First-principles data

Zn4Ru(110) slab (I4/m), 13.2 Å film / MACE-MPA-0 (machine-learned potential) / E_surf: 0.93 J/m^2
W3Ti(110) slab (Fm-3m), 4.4 Å film / PET-OMAD-S (machine-learned potential) / E_surf: 2.98 J/m^2
rubidium aluminate (RbAlO2) (I-42d), (110) surface, 11.9 Å film / r2SCAN / E_surf: 1.28 J/m^2
BeGeN2(100) slab (Pna2_1), 12.9 Å film / HISS (remark: doubtful: it includes the strain energy of another functional's geometry) / E_surf: 2.33 J/m^2
CoPtGe(11-20) slab (P3m1), 4.0 Å film / PBEsol / E_surf: 1.52 J/m^2
CoY2MgO6(11-20) slab (R-3), 10.8 Å film / r2SCAN (remark: doubtful: the reference from which the result counts may be unsound) / E_surf: 1.16 J/m^2
NaRb2P(10-10) slab (P6_3/mmc), 13.7 Å film / PET-OMAD-S (machine-learned potential) / E_surf: 0.39 J/m^2
Ni3Pt4Fe(100) slab (I4/mmm), 3.8 Å film / EAM (force field) / E_surf: 2.62 J/m^2
InSc2S(11-20) slab (R-3m), 5.3 Å film / r²SCAN+D3(BJ) / E_surf: 1.41 J/m^2
NiNbB2(001) slab (Pnma), 8.1 Å film / SevenNet-l3i5 (machine-learned potential) / E_surf: 2.61 J/m^2
Al3BP3As(100) slab (Pmm2), 9.2 Å film / PBEsol / E_surf: 0.86 J/m^2
PdRb2SSe(100) slab (Cmc2_1), 7.4 Å film / HISS (remark: doubtful: it includes the strain energy of another functional's geometry) / E_surf: 0.60 J/m^2
CuAu2Ta(110) slab (P4mm), 4.1 Å film / EAM (force field) / E_surf: 1.46 J/m^2
triiron silicide (Fe3Si) (P6_3/mmc), (0001) surface, 6.1 Å film / r²SCAN+SOC (remark: doubtful: it includes the strain energy of another functional's geometry) / E_surf: 1.81 J/m^2
antimony oxysulfide (Sb2OS2) (Cmc2_1), (100) surface, 7.7 Å film / PBEsol / E_surf: 0.30 J/m^2
HfNiSi3 (Cmmm), (100) surface, 3.9 Å film / PBEsol / E_surf: 1.66 J/m^2
Pd5Cu4 (I4/mmm), (110) surface, 17.0 Å film / MEAM (force field) / E_surf: 1.62 J/m^2
Y2RuNi (Fm-3m), (110) surface, 9.5 Å film / PBEsol / E_surf: 1.46 J/m^2
Ca4N2BrI(11-20) slab (R-3m), 3.7 Å film / PET-MAD-S 1.6 (machine-learned potential) / E_surf: 0.52 J/m^2
Cu2BaP2(100) slab (P4/nmm), 6.3 Å film / vdW-DF-cx (remark: doubtful: it includes the strain energy of another functional's geometry) / E_surf: 1.10 J/m^2
Al4NP3 (R3m), (11-20) surface, 9.2 Å film / LDA (remark: doubtful: it includes the strain energy of another functional's geometry) / E_surf: 0.66 J/m^2
Zr2AlC (R-3m), (11-20) surface, 6.6 Å film / LDA (remark: doubtful: it includes the strain energy of another functional's geometry) / E_surf: 2.35 J/m^2
Au4Ca3Ge2(110) slab (C2/m), 8.2 Å film / r²SCAN+SOC (remark: doubtful: it includes the strain energy of another functional's geometry) / E_surf: 1.01 J/m^2
Au2YMg(110) slab (P4/mmm), 4.8 Å film / HSE12s (remark: doubtful: it includes the strain energy of another functional's geometry) / E_surf: 0.88 J/m^2